1. SnSiO₄ in Cmmm, biaxial ε_∥ = +3%, (010) plane: WC V/N 10.7 Å^3/atom
2. BaSm₂O₃ in P-3m1, in the unit cell of BaLa₂O₃: r²SCAN net spin moment 1.92 μB per atom
3. Ag₂CdGeTe₂Se₂ in C2, biaxial ε_∥ = +0.75%, (100) plane: evGW0@r²SCAN theoretical minimum direct energy gap 0.549 eV
4. InGaAl₂SbAs₃ in Cm: AM05 (remark: doubtful: the gap is so narrow that the bands may be inverted) conduction-band effective mass 0.04 m_e
5. PdGeSi in I4mm: PET-OMat-S (machine-learned potential) V/N 16.2 Å^3/atom
6. NbMoSi₄ in C2/m: HSE lowest optical-branch frequency at the BZ center (negative for an imaginary mode) 202.7 cm⁻¹
7. LiIn₃ in I4/mmm: r²SCAN V/N 23.0 Å^3/atom
8. CuHg2GaSe4 in I-42m: GGA-PBEsol (remark: doubtful) c-axis κ_lat at 300 K 1.144 W/mK
9. BaCoAsO6 in P312: r²SCAN (remark: without LO-TO splitting) maximum zone-center phonon frequency (no LO-TO splitting) 717 cm⁻¹
10. In4AsP3 in Pm-3m, -2% uniaxial strain along [110]: r²SCAN+D3(BJ) DOS within ~0.2 eV of E_F 0.540 states/eV per atom
11. MgYAlSn₂ in P3m1: HSE03 (remark: without LO-TO splitting) maximum zone-center phonon frequency (no LO-TO splitting) 257 cm⁻¹
12. Ni5ZnSe in P4/mmm: AM05 V/N 11.8 Å^3/atom
13. ZrRhPt in P6₃/mmc: revTPSS formation energy from the elements -0.87 eV per atom
14. MgAg₃ in Pmmm: r²SCAN formation energy from the elements -0.10 eV per atom
15. BePbS₂ in Pmc2₁: HSE theoretical band-gap energy 1.86 eV
16. LaNbS₄ in I4₁/a: HSE theoretical band-gap energy 2.11 eV
17. Na₃HF₂ in Immm: WC (remark: doubtful) hole effective mass m_h* harmonically averaged over directions 3.372 m_e
18. Ti₈NbVCo₂ in I4/mmm: MS-B86bl theoretical band-gap energy 0.00 eV
19. HfW2SiC4 in P3m1: GGA-PBEsol bulk elastic modulus 215 GPa
20. Y₃Sc₂InN₆ in C2/m, uniaxially strained by +1.2% along [010]: r²SCAN strain energy E_s 1.604 meV atom⁻¹, tension-positive uniaxial stress 3.158 GPa
21. YInSTe in R3m: DFT-LDA Debye temperature (elastic) 200.5 K
22. Ti₃Nb₃Al₂C₄ in P-3m1: r²SCAN+SOC formation energy from the elements -0.80 eV per atom
23. Ba₂N₂Te in C2/m: WC V/N 26.6 Å^3/atom
24. MgAu2GeS4 in I-4: MACE-MPA-0 (machine-learned potential) formation energy from the elements -0.38 eV per atom